{"formula": "Ti2WB2C2", "sg": "P-6m2", "xc": "r2SCAN+rVV10", "mass density [g/cm³]": 8.16, "energy relative to competing phases [meV atom⁻¹]": 104, "cohesive energy (E_coh) [eV per atom]": 7.35, "total DOS at the Fermi energy [per eV per atom]": 0.54}
{"formula": "MgAc2ZrO6", "sg": "C2/m", "xc": "r2SCAN", "enthalpy of formation [eV per atom]": -3.59}
{"formula": "intermetallic CaMnPb", "sg": "P-62m", "xc": "r2SCAN", "maximum local magnetic moment [μ_B]": 4.38, "magnetic polarization J [T]": 0.00, "abs(P(EF)) [%]": 0.0, "ferromagnetic stabilization energy relative to the lowest competing magnetic order [meV per magnetic atom]": -95}
{"formula": "β-silver iodide", "sg": "P63mc", "xc": "HSEsol", "total magnetic moment per atom [μB per atom]": 0.00}